First-principles data

r²SCAN predicts that an In atom (bonded to 6 O; 3.13 Å from the defect) at interstitial H (charge -1; as a hydroxyl; nearest metals Ga at 2.5 Å, Zn at 2.5 Å, In at 2.7 Å, Zn at 3.0 Å and In at 3.1 Å) in amorphous InGaZnO4 with a low mass density of 5.24 g cm⁻³ (remark: such values missed their lab check, which had only other elements; a learned potential made the glass; it may ionize in a larger cell; metals trap two of the electrons, and in HSE06 such forms are almost never as stable as charge +1; includes a lasting rearrangement of the glass; the sign means little, as η is near 1) has a quadrupole coupling constant C_Q of ¹¹⁵In of 157 MHz and an electric field gradient asymmetry parameter of 0.94.